At the MACE-MPA-0 (machine-learned potential) level, Al4PAsSb2 in Cm, #8 shows a Debye temperature from elastic constants of 314.8 K.
At the DFT-PBEsol level, Ag3In2BiO6 in C2/m shows a Debye temperature from elastic constants of 254.8 K.